DFT results

| Crystal | Symmetry | System | Theory | Mean outward shift of the defect site's first shell of neighbours [Å] | Largest shift of a host atom [Å] |
|---|---|---|---|---|---|
| lithium metaborate | P21/c, no. 14 | neutral V_{B}, simulation box of 32 atoms | PBEsol | -0.257 | 0.926 |